When the (100) surface of SrCu2AsSb (P4/nmm) (8.8 Å film) is calculated with DFT (PBEsol) (remark: doubtful), the density of states N(E) averaged over approximately EF ± 0.2 eV is 0.479 states/eV per atom.
When InAl2C (10-10) (P63/mmc, hexagonal) (5.4 Å film) is calculated with DFT (PBEsol), the density of states N(E) averaged over approximately EF ± 0.2 eV is 0.223 states/eV per atom.
We ran r2SCAN+D3(BJ) on Y2Cu2O5 (100) (C2/m, monoclinic) (11.5 Å film) and found that its density of states N(E) averaged over approximately EF ± 0.2 eV is 0.295 states/eV per atom.
We ran TASK on MnAg3S4 (I-42m, tetragonal) and found that its density of states N(E) averaged over approximately EF ± 0.2 eV is 0.390 states/eV per atom, its spin polarization near the Fermi level is 88.27 % and its highest spin moment of any atom is 3.244 μB.
We ran vdW-DF2 on Zr5MoRh4 (110) (P4/mmm, tetragonal) (9.3 Å film) (remark: doubtful) and found that its density of states N(E) averaged over approximately EF ± 0.2 eV is 0.837 states/eV per atom.
When a (100) film of CeCu2Si2 (about 8 Å thick, with La for the outermost Ce) is calculated with PBEsol+SOC, the density of states N(E) averaged over approximately EF ± 0.2 eV is 0.978 states/eV per atom.
When the (110) surface of Ce2Si7 (Cmmm) (22.8 Å film) is calculated with r2SCAN meta-GGA (remark: doubtful: the average over energy may be far from the value at the Fermi level itself, and can even change the other way), the density of states N(E) averaged over approximately EF ± 0.2 eV is 0.783 states/eV per atom.
When CoPt (101) (P4/nmm, tetragonal) (10.0 Å film) is calculated with HSE12s (remark: doubtful: the cells may be in different spin or electronic states, so their differences needn't come from the stated change), the density of states N(E) averaged over approximately EF ± 0.2 eV is 0.367 states/eV per atom, the spin polarization near the Fermi level is -10.48 % and the highest spin moment of any atom is 2.516 μB.
When V5Mn6Ge (010) (Cmmm, orthorhombic) (6.0 Å film) is calculated with BEEF-vdW (remark: doubtful), the density of states N(E) averaged over approximately EF ± 0.2 eV is 1.045 states/eV per atom and the spin polarization near the Fermi level is -40.42 %.
We ran r2SCAN meta-GGA on the (110) surface of W2Rh3Zn (P4/mmm) (5.9 Å film) and found that its density of states N(E) averaged over approximately EF ± 0.2 eV is 0.750 states/eV per atom.
We ran HISS on a sheet of Zr2NbTe6 (C2/m) (2 layers) and found that its density of states N(E) averaged over approximately EF ± 0.2 eV is 0.355 states/eV per atom.
When CaAg2Sn (100) (Pmmn, orthorhombic) (12.2 Å film) is calculated with HSE06 hybrid DFT, the density of states N(E) averaged over approximately EF ± 0.2 eV is 0.167 states/eV per atom.